DFT results

According to the learned potential PET-OMATPES, at its own relaxed structure and not DFT's, orthorhombic Hf-Ni-Be compound HfNi₂Be₆ (Pmmn) has an average atomic volume calculated with a machine-learning force field (MLFF) of 10.18 Å³ per atom, a formation energy predicted by a machine-learning potential of -0.188 eV per atom and a machine-learning force field (MLFF) energy above rival phases of 177 meV atom⁻¹.